Calculated properties

At the PBEsol level, LaNiZnGe (R3m) shows a C13 of 58.33 GPa, a C33 of 105.3 GPa, a C44 of 29.52 GPa, a Drude plasma energy ħω_p averaged over directions of 4.065 eV, a Drude plasma frequency for light polarized in the basal plane of 4.343 eV and an intraband plasma energy for polarisation parallel to the c axis of 3.443 eV. According to PBEsol, PtAu2In (I-4m2) has a C13 of 149.6 GPa, a C33 of 204.2 GPa, a C44 of 26.20 GPa, a Drude plasma energy ħω_p averaged over directions of 6.679 eV, a Drude plasma frequency for light polarized in the basal plane of 5.817 eV and an intraband plasma energy for polarisation parallel to the c axis of 8.132 eV. According to HSE06, NiZn2Si (I4/mmm) has a C13 of 80.87 GPa, a C33 of 217.1 GPa, a C44 of 33.80 GPa, a Poisson's ratio (Hill) of 0.370, a vL (polycrystal) of 4.976 km s⁻¹ and an aggregate shear-wave velocity VS of 2.262 km s⁻¹. At the SG4 level, RbAlTe2 (I4/mcm) shows a C13 of 7.81 GPa, a C33 of 57.78 GPa, a C44 of 12.20 GPa, a Poisson's ratio (Hill) of 0.235, a vL (polycrystal) of 2.753 km s⁻¹ and an aggregate shear-wave velocity VS of 1.619 km s⁻¹. According to PBEsol, Hf2AlC (R-3m) has a C13 of 73.19 GPa, a C33 of 249.3 GPa, a C44 of 89.34 GPa, a Poisson's ratio (Hill) of 0.215, a vL (polycrystal) of 5.172 km s⁻¹ and an aggregate shear-wave velocity VS of 3.117 km s⁻¹. According to HSE06, CuAg (I41/amd) has a C13 of 91.83 GPa, a C33 of 131.1 GPa, a C44 of 44.90 GPa and a Poisson's ratio (Hill) of 0.393. According to PBEsol, Ag2CuSn (P4/mmm) has a C13 of 88.53 GPa, a C33 of 142.3 GPa, a C44 of 31.93 GPa, a Drude plasma energy ħω_p averaged over directions of 8.090 eV, a Drude plasma frequency for light polarized in the basal plane of 8.095 eV and an intraband plasma energy for polarisation parallel to the c axis of 8.080 eV. At the r²SCAN level, MgCdSi2P4 (I-4) shows a C13 of 66.82 GPa, a C33 of 101.6 GPa, a C44 of 57.18 GPa, a Poisson's ratio (Hill) of 0.287, a vL (polycrystal) of 6.599 km s⁻¹ and an aggregate shear-wave velocity VS of 3.608 km s⁻¹.